Relaxed structures from a DFT study of Se on Ge's site in Ge (Fd-3m)

They can include metastable forms and reference structures, such as a clean host or a free molecule. Learned potentials proposed many of the starting structures, and made any amorphous part.

A periodic cell (Ge255Se, charge +1, net moment 1 μB), relaxed in r2SCAN:
256
Lattice="-11.352 11.352 11.352 11.352 -11.352 11.352 11.352 11.352 -11.352" pbc="T T T"
Ge 9.839 12.677 -9.839
Ge 14.196 8.505 -8.507
Ge 7.093 7.092 -7.093
Ge 12.77 7.091 -7.093
Ge 9.924 9.923 -7.085
Ge 7.085 12.763 -7.085
Ge 8.516 5.676 -5.677
Ge 14.19 5.673 -5.675
Ge 5.677 8.516 -5.678
Ge 11.356 8.509 -5.67
Ge 8.514 11.352 -5.671
Ge 5.67 14.194 -5.671
Ge 12.769 4.257 -4.257
Ge 4.258 7.097 -4.258
Ge 9.932 7.093 -4.255
Ge 7.093 9.932 -4.254
Ge 12.77 9.931 -4.253
Ge 4.255 12.771 -4.255
Ge 7.093 15.608 -4.252
Ge 9.93 12.768 -4.249
Ge 2.86 2.863 -2.861
Ge 8.517 2.839 -2.839
Ge 14.186 2.837 -2.839
Ge 5.684 5.682 -2.844
Ge 11.352 5.675 -2.837
Ge 17.022 5.676 -2.838
Ge 2.844 8.523 -2.844
Ge 8.516 8.515 -2.838
Ge 5.676 11.355 -2.838
Ge 2.837 14.191 -2.837
Ge 2.837 19.861 -2.838
Ge 12.769 1.419 -1.418
Ge 18.426 1.419 -1.419
Ge 4.277 4.257 -1.419
Ge 9.934 4.256 -1.418
Ge 15.6 4.259 -1.421
Ge 1.419 7.115 -1.419
Ge 7.099 7.097 -1.418
Ge 12.769 7.095 -1.419
Ge 4.258 9.937 -1.418
Ge 9.932 9.932 -1.417
Ge 1.418 12.773 -1.418
Ge 7.094 12.771 -1.417
Ge 4.257 15.607 -1.419
Ge 1.421 18.439 -1.421
Ge 2.86 -0.023 0.025
Ge 8.517 -0.001 0.001
Ge 14.186 -0.001 -0.001
Se -0.001 2.838 0
Ge 5.691 2.838 0
Ge 11.351 2.838 0
Ge 17.012 2.838 0
Ge 2.86 5.699 -0.025
Ge 8.517 5.677 -0.001
Ge 14.186 5.677 0.001
Ge -0.001 8.529 0
Ge 5.681 8.519 -0.004
Ge 11.351 8.514 0
Ge 2.839 11.356 -0.001
Ge 8.514 11.353 0
Ge 0 14.19 0
Ge 5.675 14.19 0
Ge 2.839 17.024 0.001
Ge -0.001 19.851 0
Ge 12.769 -1.419 1.419
Ge 18.437 -1.429 1.428
Ge 4.277 1.419 1.42
Ge 9.934 1.419 1.419
Ge 15.6 1.416 1.422
Ge 7.102 4.259 1.422
Ge 12.769 4.256 1.419
Ge 18.426 4.257 1.42
Ge -1.42 7.115 1.42
Ge 4.266 7.104 1.428
Ge 9.934 7.095 1.419
Ge 15.604 7.097 1.419
Ge 1.421 9.941 1.422
Ge 7.096 9.935 1.419
Ge -1.419 12.773 1.419
Ge 4.257 12.773 1.419
Ge 1.418 15.607 1.419
Ge -1.422 18.439 1.422
Ge 4.258 18.443 1.419
Ge 1.419 21.265 1.42
Ge 1.512 4.35 1.513
Ge 8.516 -2.839 2.838
Ge 14.19 -2.837 2.835
Ge 5.684 -0.006 2.845
Ge 11.352 0.001 2.837
Ge 17.022 0 2.838
Ge 8.517 2.837 2.839
Ge 14.186 2.839 2.839
Ge 5.681 5.676 2.838
Ge 11.351 5.675 2.838
Ge 17.019 5.682 2.845
Ge -2.845 8.523 2.845
Ge 2.837 8.519 2.838
Ge 8.513 8.513 2.836
Ge 14.187 8.515 2.839
Ge -0.002 11.356 2.839
Ge 5.675 11.352 2.835
Ge 11.35 11.351 2.834
Ge -2.838 14.191 2.837
Ge 2.837 14.189 2.838
Ge 8.512 14.189 2.834
Ge 0.001 17.024 2.839
Ge 5.676 17.025 2.838
Ge -2.838 19.861 2.838
Ge 0.025 -0.023 2.861
Ge 2.86 2.813 2.861
Ge -2.861 2.863 2.861
Ge -0.026 5.699 2.861
Ge 7.093 -4.256 4.254
Ge 12.77 -4.255 4.253
Ge 4.258 -1.421 4.259
Ge 9.932 -1.417 4.255
Ge 15.606 -1.42 4.259
Ge 1.419 1.419 4.278
Ge 7.099 1.42 4.259
Ge 12.769 1.419 4.258
Ge -1.42 4.257 4.278
Ge 4.266 4.265 4.267
Ge 9.934 4.257 4.258
Ge 15.604 4.256 4.259
Ge -4.259 7.097 4.259
Ge 1.427 7.104 4.267
Ge 7.097 7.096 4.259
Ge 12.771 7.093 4.255
Ge -1.419 9.937 4.259
Ge 4.258 9.936 4.258
Ge 9.933 9.931 4.253
Ge -4.256 12.771 4.255
Ge 1.419 12.773 4.258
Ge 7.093 12.772 4.253
Ge -1.42 15.607 4.258
Ge 4.255 15.609 4.255
Ge 14.196 -5.67 5.667
Ge 5.677 -2.84 5.678
Ge 11.356 -2.833 5.671
Ge 2.844 -0.007 5.685
Ge 8.516 0 5.677
Ge 14.19 0.003 5.675
Ge -0.001 2.838 5.691
Ge 5.681 2.834 5.681
Ge 11.351 2.838 5.676
Ge -2.845 5.682 5.685
Ge 2.837 5.676 5.681
Ge 8.513 5.673 5.675
Ge 14.187 5.676 5.677
Ge -5.678 8.516 5.678
Ge -0.005 8.519 5.681
Ge 5.674 8.512 5.674
Ge 11.347 8.509 5.671
Ge 8.507 11.345 5.667
Ge -2.839 11.355 5.677
Ge 2.835 11.352 5.675
Ge -5.671 14.194 5.671
Ge -0.001 14.19 5.676
Ge 5.67 14.185 5.671
Ge 7.085 -7.087 7.086
Ge 4.254 -4.256 7.094
Ge 9.924 -4.248 7.086
Ge 7.093 -1.416 7.094
Ge 12.77 -1.415 7.093
Ge 4.258 1.42 7.099
Ge 9.932 1.421 7.095
Ge 1.421 4.259 7.103
Ge 7.096 4.257 7.097
Ge 12.771 4.255 7.095
Ge -7.094 7.092 7.094
Ge -1.419 7.097 7.099
Ge 4.258 7.096 7.098
Ge 9.933 7.091 7.093
Ge -4.255 9.932 7.094
Ge 1.419 9.935 7.097
Ge 7.093 9.931 7.094
Ge -7.086 12.763 7.086
Ge -1.418 12.771 7.095
Ge 4.252 12.772 7.093
Ge -4.253 15.608 7.093
Ge 11.377 -5.653 8.491
Ge 2.838 -2.839 8.517
Ge 8.514 -2.833 8.514
Ge 0.001 -0.001 8.518
Ge 5.676 0 8.517
Ge 11.353 0.004 8.513
Ge -2.84 2.839 8.518
Ge 2.839 2.837 8.518
Ge 8.514 2.837 8.515
Ge -5.677 5.676 8.517
Ge -0.002 5.677 8.518
Ge 5.675 5.673 8.514
Ge 11.35 5.672 8.513
Ge -2.839 8.515 8.517
Ge 2.835 8.513 8.514
Ge 8.507 8.505 8.508
Ge 5.667 11.345 8.508
Ge 11.326 11.329 8.491
Ge -5.671 11.352 8.514
Ge -0.001 11.353 8.515
Ge 8.491 14.165 8.492
Ge 9.839 -7.001 9.84
Ge -9.84 12.677 9.84
Ge 7.085 -4.248 9.925
Ge 4.255 -1.417 9.933
Ge 9.93 -1.411 9.931
Ge 1.418 1.419 9.935
Ge 7.094 1.421 9.933
Ge -1.419 4.256 9.935
Ge 4.257 4.257 9.935
Ge 9.933 4.255 9.934
Ge -4.256 7.093 9.933
Ge 1.419 7.095 9.935
Ge 7.093 7.091 9.934
Ge -7.086 9.923 9.925
Ge -1.418 9.932 9.933
Ge 4.252 9.931 9.934
Ge 9.932 9.913 9.933
Ge -4.25 12.768 9.931
Ge 5.67 8.509 11.348
Ge 8.491 11.329 11.327
Ge 8.491 -5.653 11.378
Ge 5.67 -2.833 11.357
Ge 2.837 0.001 11.353
Ge 8.512 0.004 11.353
Ge 0 2.838 11.352
Ge 5.675 2.838 11.352
Ge -2.838 5.675 11.353
Ge 2.837 5.675 11.351
Ge 8.512 5.672 11.351
Ge -5.671 8.509 11.357
Ge -0.001 8.514 11.352
Ge 1.419 -1.419 12.77
Ge 7.093 -1.415 12.771
Ge -1.419 1.419 12.77
Ge 4.257 1.419 12.77
Ge -4.258 4.257 12.77
Ge 1.418 4.256 12.77
Ge 7.094 4.255 12.771
Ge -1.42 7.095 12.77
Ge 4.255 7.093 12.771
Ge -4.253 9.931 12.771
Ge 5.675 0.003 14.19
Ge 2.839 2.839 14.186
Ge 0.001 5.677 14.186
Ge 5.676 5.676 14.187
Ge 4.258 -1.42 15.606
Ge 1.421 1.416 15.601
Ge -1.422 4.259 15.601
Ge 4.258 4.256 15.605
Ge 2.837 0 17.023
Ge -0.001 2.838 17.013
Ge -2.838 5.676 17.023
Ge 1.427 -1.428 18.438
Ge -1.42 1.419 18.427
Ge 1.419 4.257 18.427

A periodic cell (Ge255Se), relaxed in r2SCAN:
256
Lattice="-11.352 11.352 11.352 11.352 -11.352 11.352 11.352 11.352 -11.352" pbc="T T T"
Ge 9.838 12.677 -9.839
Ge 8.513 8.512 -8.514
Ge 14.194 8.508 -8.509
Ge 11.367 11.33 -8.492
Ge 8.492 14.206 -8.492
Ge 7.094 7.093 -7.094
Ge 12.77 7.092 -7.093
Ge 9.928 9.922 -7.084
Ge 7.084 12.766 -7.084
Ge 8.516 5.676 -5.676
Ge 14.189 5.674 -5.675
Ge 5.677 8.515 -5.677
Ge 11.355 8.506 -5.668
Ge 8.513 11.352 -5.674
Ge 5.668 14.194 -5.668
Ge 7.098 4.257 -4.259
Ge 12.769 4.257 -4.257
Ge 4.257 7.096 -4.258
Ge 9.934 7.091 -4.253
Ge 15.606 7.095 -4.257
Ge 7.094 9.932 -4.254
Ge 12.77 9.931 -4.254
Ge 4.253 12.772 -4.253
Ge 9.93 12.768 -4.251
Ge 7.092 15.609 -4.254
Ge 4.257 18.445 -4.257
Ge 8.516 2.839 -2.839
Ge 14.187 2.837 -2.839
Ge 5.682 5.68 -2.842
Ge 11.352 5.674 -2.836
Ge 17.025 5.676 -2.838
Ge 2.842 8.52 -2.842
Ge 8.516 8.514 -2.838
Ge 5.676 11.354 -2.838
Ge 2.835 14.19 -2.836
Ge 2.838 19.864 -2.838
Ge 12.769 1.421 -1.417
Ge 18.432 1.42 -1.418
Ge 4.271 4.256 -1.418
Ge 9.933 4.255 -1.417
Ge 15.602 4.26 -1.422
Ge 1.417 7.109 -1.418
Ge 7.098 7.097 -1.418
Ge 12.769 7.095 -1.419
Ge 4.258 9.936 -1.418
Ge 9.932 9.933 -1.417
Ge 1.417 12.772 -1.417
Ge 7.094 12.771 -1.417
Ge 4.257 15.608 -1.419
Ge 1.421 18.441 -1.422
Ge 8.516 -0.001 0.001
Ge 14.187 -0.001 -0.001
Se -0.001 2.838 0
Ge 5.688 2.838 0
Ge 11.351 2.838 0
Ge 17.014 2.838 0
Ge 2.859 5.698 -0.015
Ge 8.516 5.677 -0.001
Ge 14.187 5.677 0.001
Ge -0.001 8.527 0
Ge 5.683 8.521 -0.004
Ge 11.351 8.514 0
Ge 2.838 11.355 -0.001
Ge 8.516 11.354 0
Ge -0.001 14.19 0
Ge 5.675 14.19 0
Ge 2.838 17.025 0.001
Ge -0.001 19.853 0
Ge 7.098 -1.421 1.419
Ge 12.769 -1.419 1.419
Ge 4.271 1.42 1.418
Ge 9.933 1.421 1.417
Ge 15.602 1.416 1.422
Ge 7.1 4.26 1.422
Ge 12.769 4.255 1.417
Ge 18.432 4.256 1.418
Ge -1.419 7.109 1.418
Ge 4.267 7.106 1.424
Ge 9.934 7.095 1.419
Ge 1.421 9.939 1.422
Ge 7.098 9.936 1.418
Ge -1.418 12.772 1.417
Ge 4.257 12.772 1.419
Ge 1.417 15.608 1.417
Ge -1.422 18.441 1.422
Ge 1.417 21.27 1.418
Ge 1.512 4.351 1.513
Ge 8.516 -2.838 2.838
Ge 14.189 -2.838 2.836
Ge 5.682 -0.004 2.843
Ge 11.352 0.002 2.836
Ge 17.025 0 2.838
Ge 8.516 2.837 2.839
Ge 14.187 2.839 2.839
Ge 5.677 5.676 2.838
Ge 11.351 5.674 2.836
Ge 17.021 5.68 2.843
Ge -2.843 8.52 2.843
Ge 2.838 8.516 2.838
Ge 8.513 8.514 2.836
Ge 14.187 8.514 2.838
Ge -0.002 11.355 2.839
Ge 5.675 11.352 2.836
Ge 11.35 11.351 2.835
Ge -2.836 14.19 2.836
Ge 2.835 14.19 2.836
Ge 8.512 14.189 2.835
Ge 0 17.025 2.839
Ge 5.676 17.025 2.838
Ge 2.859 2.822 2.86
Ge -0.016 5.698 2.86
Ge 7.094 -4.257 4.255
Ge 12.77 -4.255 4.254
Ge 4.257 -1.42 4.258
Ge 9.934 -1.416 4.254
Ge 15.606 -1.42 4.258
Ge 1.417 1.42 4.272
Ge 7.098 1.419 4.259
Ge 12.769 1.419 4.258
Ge -1.419 4.256 4.272
Ge 4.267 4.262 4.268
Ge 9.934 4.257 4.258
Ge 15.605 4.257 4.259
Ge -4.258 7.096 4.258
Ge 1.423 7.106 4.268
Ge 7.097 7.095 4.258
Ge 12.769 7.091 4.254
Ge -1.419 9.936 4.259
Ge 4.257 9.935 4.258
Ge 9.933 9.931 4.254
Ge -4.254 12.772 4.254
Ge 1.419 12.772 4.258
Ge 7.092 12.771 4.254
Ge -1.42 15.608 4.258
Ge 4.253 15.608 4.254
Ge 8.513 -5.676 5.674
Ge 14.194 -5.672 5.67
Ge 5.677 -2.839 5.678
Ge 11.355 -2.831 5.669
Ge 2.842 -0.004 5.683
Ge 8.516 0 5.676
Ge 14.189 0.002 5.676
Ge -0.001 2.838 5.689
Ge 5.683 2.834 5.684
Ge 11.351 2.838 5.676
Ge -2.843 5.68 5.683
Ge 2.838 5.676 5.678
Ge 8.513 5.673 5.676
Ge 14.187 5.676 5.676
Ge -5.678 8.515 5.678
Ge -0.004 8.521 5.684
Ge 5.674 8.513 5.675
Ge 11.348 8.506 5.669
Ge 8.509 11.348 5.67
Ge -2.839 11.354 5.676
Ge 2.835 11.352 5.676
Ge -5.669 14.194 5.669
Ge -0.001 14.19 5.676
Ge 5.668 14.186 5.669
Ge 9.928 -4.246 7.084
Ge 7.094 -1.417 7.095
Ge 12.77 -1.416 7.093
Ge 4.258 1.419 7.098
Ge 9.932 1.42 7.095
Ge 1.421 4.26 7.101
Ge 7.098 4.256 7.099
Ge 12.771 4.256 7.095
Ge -1.419 7.097 7.098
Ge 4.257 7.095 7.098
Ge 9.933 7.092 7.093
Ge -4.255 9.932 7.095
Ge 1.417 9.936 7.099
Ge 7.094 9.932 7.094
Ge 12.775 9.922 7.084
Ge -7.085 12.766 7.084
Ge -1.418 12.771 7.095
Ge 4.253 12.771 7.093
Ge 7.084 15.613 7.084
Ge 11.367 -5.654 8.492
Ge 2.837 -2.838 8.517
Ge 8.513 -2.836 8.514
Ge 0 -0.001 8.517
Ge 5.676 0 8.517
Ge 11.352 0.003 8.513
Ge -2.84 2.839 8.517
Ge 2.838 2.837 8.517
Ge 8.516 2.838 8.516
Ge -5.677 5.676 8.517
Ge -0.002 5.677 8.517
Ge 5.675 5.673 8.514
Ge 11.35 5.673 8.513
Ge -2.839 8.514 8.517
Ge 2.835 8.514 8.514
Ge 8.509 8.508 8.51
Ge 5.669 11.348 8.51
Ge 11.336 11.33 8.492
Ge -5.675 11.352 8.514
Ge -0.001 11.354 8.516
Ge -8.493 14.206 8.492
Ge 8.491 14.174 8.492
Ge 9.838 -7.001 9.839
Ge -9.839 12.677 9.839
Ge 7.084 -4.246 9.929
Ge 4.253 -1.416 9.935
Ge 9.93 -1.413 9.93
Ge 1.417 1.421 9.934
Ge 7.094 1.42 9.933
Ge -1.418 4.255 9.934
Ge 4.257 4.257 9.935
Ge 9.934 4.256 9.935
Ge -4.254 7.091 9.935
Ge 1.419 7.095 9.935
Ge 7.092 7.092 9.934
Ge -7.085 9.922 9.929
Ge -1.418 9.933 9.933
Ge 4.253 9.931 9.934
Ge 9.933 9.918 9.934
Ge -4.251 12.768 9.93
Ge 5.668 8.506 11.348
Ge 8.492 11.33 11.336
Ge 8.491 -5.654 11.368
Ge 5.668 -2.831 11.356
Ge 2.835 0.002 11.353
Ge 8.512 0.003 11.353
Ge -0.001 2.838 11.352
Ge 5.675 2.838 11.352
Ge -2.836 5.674 11.353
Ge 2.835 5.674 11.352
Ge 8.512 5.673 11.351
Ge -5.669 8.506 11.356
Ge -0.001 8.514 11.352
Ge -8.493 11.33 11.368
Ge 4.253 -4.255 12.771
Ge 1.419 -1.419 12.77
Ge 7.092 -1.416 12.771
Ge -1.418 1.421 12.77
Ge 4.257 1.419 12.77
Ge -4.258 4.257 12.77
Ge 1.417 4.255 12.77
Ge 7.094 4.256 12.771
Ge -7.094 7.092 12.771
Ge -1.42 7.095 12.77
Ge 4.253 7.091 12.77
Ge 7.084 9.922 12.776
Ge 5.675 0.002 14.19
Ge 2.838 2.839 14.187
Ge 0 5.677 14.187
Ge 5.676 5.676 14.188
Ge 4.257 -1.42 15.607
Ge 1.421 1.416 15.603
Ge -1.422 4.26 15.603
Ge 4.258 4.257 15.606
Ge 2.838 0 17.026
Ge -0.001 2.838 17.015
Ge -1.419 1.42 18.433
Ge 1.417 4.256 18.433
